At the r²SCAN+rVV10 level, the band of the Hf-Cl stretch of Cl bonded to Hf (mixed with the bend of OH bonded to C and Hf; one mode per cell) at the reacting site after the step O-HfCl3* + glycol → O-HfCl2(OCH2CH2OH)* + HCl (earlier: HfCl4 binds at O-H and loses Cl as HCl) on α-cristobalite SiO2(101) with 4.9 single silanols per nm² (1.6 nm² cell) (remark: the product may have lower forms) shows a d_avg of the bonds involved in the stretching mode of 2.359 Å and a bond-parallel Cartesian force constant k∥ between the two bonded atoms of 11.8 eV/Å².
At the PBEsol level, the band of the antisymmetric Si-C stretch of CH3 bonded to Si (mixed with the rock of CH3 bonded to Si; skeletal bend at Si bonded to two C, N and O; the higher in wavenumber of 2 such; one mode per cell) at the reacting site after the step SiMe2(NMe2)2 → SiMe2(NMe2)* + NMe2* on clean alpha-Al2O3 (0001) (1.4 nm² surface cell) (remark: other bonds also changed, which the equation doesn't show; the product may have lower forms) shows a d_avg of the bonds involved in the stretching mode of 1.842 Å.
According to PBEsol, the band of the C-C stretch of CH2 bonded to C and Si (mixed with the rock of CH3 bonded to C; the higher in wavenumber of 2 such; one mode per cell) at the reacting site after the step N-H* + Si(nPr)Cl3 → N-Si(nPr)Cl2* + HCl on β-Si3N4(0001) surface terminated with 6.0 NH2 and 6.0 NH per nm² (1.5 nm² surface cell) (remark: the product may have lower forms) has a d_avg of the bonds involved in the stretching mode of 1.525 Å.
At the r²SCAN+rVV10 level, the band of the Si-Cl stretch of Cl bonded to Si (2 modes per cell) at the reacting site after the step SiH2Cl2(g) → SiH2Cl* + Cl* (at the two atoms of one dimer (bare Si and bare Si)) on H/Si(001)-(2×1) (fully covered apart from the reacting sites) (2.4 nm² surface cell) (remark: the product may have lower forms) shows a d_avg of the bonds involved in the stretching mode of 2.072 Å and a bond-parallel Cartesian force constant k∥ between the two bonded atoms of 13.9 eV/Å².